LAK ΔSCF on r2SCAN geometries gives an In atom (with a share of the trapped electrons; neighbours O at 2.14, 2.18, 2.18 and 2.59 Å; nearest metal Zn at 2.64 Å; 2.88 Å from the defect) at an O vacancy holding one H (charge -1; as H on metal; the missing O was bonded to 1 Ga and 2 Zn; nearest metals Ga at 1.8 Å, Zn at 2.1 Å, Zn at 2.6 Å, In at 2.9 Å and Ga at 3.1 Å) in amorphous InGaZnO4 with a low mass density of 5.53 g cm⁻³ (remark: not checked against measurements; a learned potential made the glass; the structure isn't a minimum in HSE06; it may ionize in a larger cell; metals trap two of the electrons, and in HSE06 such forms are almost never as stable as charge +1; includes a lasting rearrangement of the glass; without the cell's charged background, about 0.2 eV higher per unit of positive charge) an In 3d core-level binding energy shift relative to the In average in the defect-free film of -0.70 eV.